Simulation summary

amorphous-phase InGaZnO4, Ga atom (bonded to 4 O and 1 H; to 4 O without the defect; 1.86 Å from the defect) at an O vacancy holding one H (charge +1; as H on metal; the missing O was bonded to 1 Ga and 2 Zn; nearest metals Zn at 1.9 Å, Zn at 2.1 Å, Ga at 2.1 Å, Zn at 2.8 Å and In at 3.3 Å); LAK on r2SCAN geometries (remark: such values missed their lab check; a learned potential made the glass; includes a lasting rearrangement of the glass); ⁷¹Ga NMR quadrupolar coupling parameter C_Q: -16.7 MHz